DFT results

## ordered WTe0.25S1.75 [Pm]
r2SCAN+rVV10 results
remark: doubtful: it includes the strain energy of another functional's geometry
energy relative to the composition-weighted average of WTe2 and WS2 in their Pmn21 forms: -5.655 meV atom⁻¹